{"compound": "CuAl", "space_group": "P21/m", "system": "neutral Al-site vacancy (V_Al) (10-fold site), supercell of 32 atoms", "method": "PBEsol", "average DOS within approximately ±0.4 eV of the Fermi level [states/eV per atom]": 0.254}